Computed values

1. YAG (YAG) (No. 230), phosphorus interstitial (P_i): r²SCAN with HSE06 band edges (remark: a lower state may be missing) q_max (stable charge states) 5 e